First-principles data

compound & symmetry & system & functional & average volume per atom [Å3/atom] \\
\hline
Pd$_2$SrSi$_2$ & P4/nmm & - & HISS & 18.4 \\
TaMnSe5 & P21/m & no spin & BEEF-vdW & 22.5 \\
Hf3TiFe4 & P4/mmm & - & SevenNet-l3i5 (machine-learned potential) & 14.8 \\
InGa$_3$As$_4$ & P3m1 & - & r²SCAN & 24.2 \\